{"formula": "amorphous Ta2O5 film surface with an areal OH density of 4.7/nm²", "case": "reaction O-H* + Ru(EtCp)2 → O-Ru(EtCp)* + EtCpH (Ru(EtCp)2 = bis(ethylcyclopentadienyl)ruthenium) at a full inhibitor layer of bis(dimethylamino)dimethylsilane (bound by SiMe2(NMe2)2 + H* → SiC4H12N* + C2H7N; 3.1 per nm²), 1.27 nm² periodic slab model", "xc": "optB88-vdW//r²SCAN+rVV10", "remark": "not checked against measurements; from a constrained structure, not a true saddle; one patch of a glass that a learned potential made; the slab has a lower form", "transition-state energy relative to the separated reactants [eV]": 5.58, "activation barrier from the adsorbed state [eV]": 6.39, "ΔE_TS = E_TS(with inhibitor) − E_TS(without inhibitor), best site on each surface [eV]": 5.74}
{"formula": "AlMe3 adsorbed on fluorinated α-Al2O3(0001), with 5.1 terminal F and 5.1 bridging F per nm²", "case": "molecularly adsorbed at 0.73 per nm²", "xc": "RPBE-D3//r²SCAN+rVV10", "remark": "not checked against measurements; partly dissociated, with a bond stretched by over 18%; at best metastable, as a reacted form is lower in r2SCAN+rVV10", "adsorption energy relative to ½ Al2Me6 [eV]": -0.96}
{"formula": "N2H4* + Cl* → NH2NH* + HCl* on Mo(110)", "xc": "harmonic transition-state theory on rev-vdW-DF2", "remark": "this method missed its lab check on barriers; only an estimate, as no saddle converged", "log10 of the forward rate constant in s⁻¹ at 200 °C, per site at unit coverages": -6.2, "log10 of the forward rate constant in s⁻¹ at 300 °C, per site at unit coverages": -2.6, "log10 of the forward rate constant in s⁻¹ at 400 °C, per site at unit coverages": -0.1, "log10(k_rev/s⁻¹) at 300 °C, per site at unit coverages": 5.8}
{"formula": "gaseous NCl2", "case": "name: nitrogen dichloride", "xc": "ωB97X-D3(BJ)", "centre-to-ligand N–Cl distance [Å]": 1.683, "Cl–N–Cl interatomic angle [°]": 111}
{"formula": "a-BN (sp²)", "case": "one He atom", "xc": "r²SCAN+rVV10", "remark": "not checked against measurements; the glass is a bond-switching model", "E(host + gas) − E(host) − E(free gas) at the most stable site (median of 5 cells) [eV]": -0.05, "energy of solution from the free gas into the most stable site, zero-point energy included (negative if bound, median of 5 simulation cells) [eV]": -0.03}
{"formula": "Si(001)-(2×1) with no spectator adsorbates around the reaction site", "case": "reaction PHC(CH3)3* → PH* + H* + CH2C(CH3)2(g) (β-hydride elimination; the group's β H atom goes to a surface Si atom that is three or more bonds from its site) at the two atoms of one dimer (Si-PHC(CH3)3 and Si-H), 2.36 nm² simulation cell", "xc": "r²SCAN+rVV10", "remark": "the surface rearranged as it relaxed", "TS distance between the H and Si atoms that become bonded [Å]": 2.03, "d(C–H) at the TS (bond cleaved) [Å]": 1.21, "R(P-C) in the transition-state geometry, shorter of the two bonds broken [Å]": 2.78, "transition-state interatomic distance of the P–C bond broken in the reaction, larger of two values [Å]": 3.39, "lower bound on the size of the imaginary frequency along the reaction coordinate at the TS [cm-1]": 144}
{"formula": "rutile SnO2", "case": "Gd_Sn", "xc": "DD-RSH-CAM", "r_min(Gd–O), charge state q = +1 [Å]": 2.12, "Gd off-site displacement, q = +1 [Å]": 0.47, "r_min(Gd–O), charge state q = 0 [Å]": 2.16, "Gd off-site displacement, q = 0 [Å]": 0.23, "r_min(Gd–O), charge state q = -1 [Å]": 2.23, "Gd off-site displacement, q = -1 [Å]": 0.00}
{"formula": "a shorted capacitor of wurtzite Al0.67Sc0.33N (0001) between Pt(111) electrodes", "case": "8 cation planes thick, ordered alloy with zigzag chains of the rarer cation, fcc Pt strained to fit the film, abrupt single-domain model, with 1/3 H added for each outermost cation at its top interface, at the top electrode", "xc": "PBEsol with a finer k-mesh on r²SCAN+rVV10 geometries", "remark": "the same calculation in r2SCAN+rVV10 missed its lab check; includes any change in the interface's bonding", "change in electron barrier height on polarisation reversal (pointing away from the electrode minus towards it) [eV]": -0.11}
{"formula": "gas-phase dissociative ionization e⁻ + Zr(MeCp)Me(OMe) → Zr(MeCp)Me + OCH3⁺ (rearranged) + 2 e⁻", "xc": "B2GP-PLYP-D3(BJ)//ωB97X-D3(BJ)", "remark": "not checked against measurements", "thermochemical threshold at 0 K [eV]": 12.38}
{"formula": "am-HfO2 with a surface OH concentration of 6.7 per nm²", "case": "N atom (bonded to 2 C and Zr, and to Hf of the surface) of intact adsorbed ZrCp(NMe2)3, adsorption density 0.84 nm⁻²", "xc": "r²SCAN ΔSCF on r²SCAN+rVV10 geometries", "remark": "its lab check passed, but had no case like this; one small patch, and a learned potential made the glass; a bond of the surface opens", "N 1s core-level binding energy (CLBE, from the surface's pre-adsorption vacuum level, aligned to one measured peak) [eV]": 402.56}
{"formula": "OH-terminated a-InGaZnO4 (rearranged) after substitution of Br for 5.2 OH per nm²", "case": "reaction OH(surface) + 1/2 Br2(g) → Br(surface) + 1/2 O2(g) + 1/2 H2(g), in-plane supercell area: 1.16 nm2", "xc": "rev-vdW-DF2//r²SCAN+rVV10", "remark": "not checked against measurements; a rebuilt layer, which a real surface needn't reach; one patch of a glass that a learned potential made", "ΔE_r averaged over coverage from 0 to this value [eV]": 1.37}
{"formula": "cleavage of the Si–N bond by aqueous HF2⁻ in the Si(CH3)(NH2)2-NHSiH3 cluster model of SiCN", "case": "plus 3 explicit H2O, etchant conc. 1 M, proceeding associatively on a path other than the lowest found", "xc": "r²SCAN-D4/SMD//B3LYP-D4", "remark": "this method missed its lab check; ωB97M-V's Si-N barriers are far below those from measured etch rates", "ΔG‡ at 25 °C (maximum rise in G from the reactants or any prior minimum) [kJ mol⁻¹]": 70.3}
{"formula": "an extra Mg atom in amorphous GeO2", "case": "charge +2, Fermi level at mid-gap, mean over cells' lowest sites", "xc": "r²SCAN", "remark": "not checked against measurements; a learned potential made the glass", "formation energy in the Mg-rich limit (bulk Mg reference) [eV]": -3.75, "solution energy referenced to the isolated Mg atom [eV]": -5.46}
{"formula": "gas-phase dissociative electron attachment e⁻ + InEt2Cl → InEtCl⁻ + C2H5", "xc": "B2GP-PLYP-D3(BJ)//ωB97X-D3(BJ)", "remark": "not checked against measurements", "thermochemical threshold at 0 K [eV]": 0.30}
{"formula": "am-SiO2 with a surface OH concentration of 4.1 per nm²", "case": "Si atom (in C4H12NSi; bonded to 2 H and N, and to O of the surface) of the adsorbed product of the step O-H* + SiH2(NHtBu)2 → O-SiH2(NHtBu)* + tBuNH2, adsorption density 0.69 nm⁻²", "xc": "r²SCAN+rVV10", "remark": "one small patch, and a learned potential made the glass; the surface is metastable, as it has a lower form; the product may have lower forms", "Si–H bond length [Å]": 1.48, "Si–N bond length [Å]": 1.75, "adsorbate–surface Si–O bond length [Å]": 1.64, "height z (z = 0 at the top heavy atom of the adsorbate-free surface) [Å]": 0.7}
{"formula": "N/Ti-terminated TiN(100) with adsorbed Ti(HI)N", "xc": "rev-vdW-DF2", "minimum bond length from adsorbed-species titanium to surface nitrogen [Å]": 1.96, "shortest Ti(adsorbate)–Ti(surface) bond length [Å]": 2.75, "minimum bond length from adsorbed-species nitrogen to surface titanium [Å]": 1.88, "Ti–I bond distance in the adsorbate [Å]": 2.76, "I–H bond distance in the adsorbate [Å]": 1.77, "Ti–N bond distance in the adsorbate [Å]": 1.74}
{"formula": "β-Ga2O3", "sg": "C2/m", "case": "Rh on Ga's site, in its lowest form at each charge", "xc": "r²SCAN", "remark": "the supercell may bias an open shell's anisotropy; not checked against measurements", "minimum principal component of the elastic dipole tensor, charge state +1, Fermi level at the valence band maximum (positive for expansion) [eV]": 0.4, "intermediate principal value of the elastic dipole tensor (positive = expansive) for charge state +1, Fermi level at the VBM [eV]": 2.3, "highest elastic dipole principal value for the defect with charge +1, Fermi level at the top of the valence band (expansion positive) [eV]": 3.2}
{"formula": "reaction Ni(iPr-amd)2* → Ni(CH3CH(CH2)NC(CH3)NCH(CH3)CH3)(iPr-amd)* + H* on Al/Ni-terminated NiAl(110) precovered with 21.9 Ni per nm²", "case": "1.64 nm² cell, iPr-amd: N,N'-diisopropylacetamidinate", "xc": "harmonic transition-state theory on RPBE//rev-vdW-DF2", "remark": "the barrier may be far too high, as the path may not begin at the reactant's lowest pose; may be too fast, as any rise to the separated fragments isn't counted", "log10 of the reaction probability per gas-surface collision at 300 °C": -15.3}
{"formula": "gaseous SnH2I2", "case": "name: dihydridodiiodotin", "xc": "binary-encounter-Bethe (BEB) theory on Hartree-Fock orbitals with an ωB97M-V threshold", "remark": "not checked against measurements", "Maxwell-averaged electron ionisation rate coefficient ⟨σv⟩ at T_e = 2 eV [m³/s]": 7.2e-16, "Maxwell-averaged electron ionisation rate coefficient ⟨σv⟩ at T_e = 3 eV [m³/s]": 5.4e-15, "Maxwell-averaged electron ionisation rate coefficient ⟨σv⟩ at T_e = 5 eV [m³/s]": 3.1e-14, "Maxwell-averaged electron ionisation rate coefficient ⟨σv⟩ at T_e = 10 eV [m³/s]": 1.3e-13}
{"formula": "Ni adatom on freestanding h-BN monolayer with a B vacancy, biaxially stretched by 6%", "case": "adsorption minimum, periodically repeated 71-atom sheet", "xc": "r²SCAN+rVV10", "highest occupied molecular orbital (HOMO) energy with respect to the vacuum on the atom's side of the sheet [eV]": -6.04, "LUMO energy relative to the vacuum level on the atom's side [eV]": -5.26}
{"formula": "wurtzite Al0.75Sc0.25N with 8.33% B on the cation sublattice", "case": "(0001) epitaxial film, +1% biaxial strain, alloy modeled by one Al32Sc12B4N48 SQS, polarization reversal of 48 formula units along the lowest path found without constraints", "xc": "LDA", "remark": "not checked against measurements", "ferroelectric switching barrier [meV per formula unit]": 37.4}
{"formula": "Cl at the coincidence interface of Mo(110) with Ta-terminated WC-type TaN(0001)", "case": "one solute atom per 1.05 nm², matched at 15:14 surface cells, rotated by 0.4°, TaN strained by 1.4% and -0.7%", "xc": "GGA-PBEsol", "remark": "the same calculation in r2SCAN missed its lab check; an idealized interface, with no sites tried inside the TaN", "change in Griffith work of interfacial separation per solute atom (Rice-Wang, negative if embrittling), solute on the TaN fracture surface [eV]": -6.02}
{"formula": "elementary step SiHCl* + * → SiH* + Cl* on tetragonal WSi2(112) with Si termination", "xc": "optB88-vdW//rev-vdW-DF2", "remark": "the same calculation in rev-vdW-DF2 missed its lab check", "intrinsic activation energy of the surface step, from the adsorbed reactant [eV]": 0.27}
{"formula": "a single Rh adatom at a close-packed step of Ta(110)", "xc": "transition-state theory on PBEsol", "remark": "the same calculation in r2SCAN+rVV10 missed its lab check on barriers", "per-path rate constant for interlayer hopping down the step at 25 °C [s⁻¹]": 3.4e-15, "per-path rate constant for interlayer hopping down the step at 100 °C [s⁻¹]": 7.8e-10, "per-path rate constant for interlayer hopping down the step at 250 °C [s⁻¹]": 0.0010, "per-path rate constant for interlayer hopping down the step at 400 °C [s⁻¹]": 2.5}